Computed values

With DFT-r2SCAN, we obtain for YSc2In (I-4m2, #119) a local magnetic moment on Y of 0.33 μ_B and a local magnetic moment on In of -0.04 μ_B.

Calculations on CrMnCo2 (P4/mmm, #123) with DFT-r2SCAN yield a local magnetic moment on Cr of -3.02 μ_B, a local magnetic moment on Mn of 3.16 μ_B and a local magnetic moment on Co of 1.56 μ_B.